Computed values

Hf1 N1 Ta2 (space group P4/nmm), boron in an interstitial position
functional: DFT (r2SCAN)
remark: sensitive to the k-mesh
binding energy Eb of one inserted B atom: 0.63 eV